First-principles data

* As1 Cd2 P3 Si2 in #5: r²SCAN D$_{calc}$ 4.26 g/cm³, energy above the lowest-energy combination of other phases 3 meV atom⁻¹, cohesive energy E$_{c}$ 3.33 eV/atom
* gallium tantalate (GaTaO$_{4}$) in #18: r²SCAN D$_{calc}$ 8.11 g/cm³, cohesive energy E$_{c}$ 6.33 eV/atom
* Rh4Sb3Te5 in R3: r²SCAN D$_{calc}$ 8.71 g/cm³, energy above the lowest-energy combination of other phases 15 meV atom⁻¹, cohesive energy E$_{c}$ 3.92 eV/atom, Fermi-level density of states 0.38 per eV per atom
* Ba2 O13 Ti6 in #12: r²SCAN+U+rVV10 D$_{calc}$ 4.79 g/cm³, energy above the lowest-energy combination of other phases 0 meV atom⁻¹
* Hf2 N1 Tl2 in #164: r²SCAN+rVV10 D$_{calc}$ 13.85 g/cm³, energy above the lowest-energy combination of other phases 189 meV atom⁻¹, cohesive energy E$_{c}$ 5.25 eV/atom, Fermi-level density of states 0.65 per eV per atom
* 6H-perovskite Ba$_{3}$CaIr$_{2}$O$_{9}$ in #194: r²SCAN D$_{calc}$ 7.42 g/cm³, energy above the lowest-energy combination of other phases 8 meV atom⁻¹, cohesive energy E$_{c}$ 5.40 eV/atom, Fermi-level density of states 0.22 per eV per atom
* zirconium digermanide (ZrGe$_{2}$) in #70: r²SCAN D$_{calc}$ 7.24 g/cm³, energy above the lowest-energy combination of other phases 90 meV atom⁻¹, cohesive energy E$_{c}$ 5.02 eV/atom, Fermi-level density of states 0.33 per eV per atom
* O3 Te1 Zr2 in #29: r²SCAN+rVV10 D$_{calc}$ 6.34 g/cm³, energy above the lowest-energy combination of other phases 26 meV atom⁻¹, cohesive energy E$_{c}$ 6.92 eV/atom